DFT results

According to HSE06, Sc on Hf's site next to interstitial Li in monoclinic HfO2 (P21/c) (charge +1, spin 1/2, about C1 symmetry, nucleus: Hf with 7 O at 2.04 to 2.21 Å, 2.21 Å from the atom with the most spin) (remark: the isotropic part lacks core polarization) has an isotropic hyperfine coupling constant of ¹⁷⁷Hf of -13.5 MHz and a dipolar ¹⁷⁷Hf hyperfine coupling constant T (A∥ = a_iso + 2T) of -0.55 MHz.
According to r2SCAN on HSE06 geometries, the (La_Zr–Y_Hf) defect complex in ordered Hf0.5Zr0.5O2 (Pc, monoclinic) (polar orthorhombic phase, Hf and Zr in alternate (001) planes, charge -1, spin 1/2, about C1 symmetry, nucleus: Hf with 7 O at 2.02 to 2.27 Å, 4.01 Å from the atom with the most spin) (remark: this charge is never the stable one; the isotropic part lacks core polarization) has an isotropic hyperfine coupling constant of ¹⁷⁷Hf of 9.52 MHz and a dipolar ¹⁷⁷Hf hyperfine coupling constant T (A∥ = a_iso + 2T) of 4.87 MHz.